LiNa3O2 (space group R-3m) | PBE | theoretical minimum direct band gap 1.125 eV
Sn₂InAg₅ (space group Pmm2), at 4 GPa | PBE | unit-cell parameter a 4.832 angstrom | lattice parameter b 6.210 angstrom | lattice constant c 5.206 angstrom | density ρ 9.479 g/cm³ | average nearest-neighbor distance 2.955 angstrom | shortest bond length from In to its first coordination sphere 2.944 angstrom
Zn₄MgO₅ (space group Cm), +1% biaxial strain in the (100) plane, other dimensions held | r2SCAN | E_strain 2.291 meV atom⁻¹ | mean in-plane stress (negative in compression) 3.219 GPa
Cd₃Ta (space group Pm3̄m), -1% biaxial strain in the (001) plane | PET-OMat-S (machine-learned potential) | E_strain 1.606 meV atom⁻¹ | mean in-plane stress (negative in compression) -1.329 GPa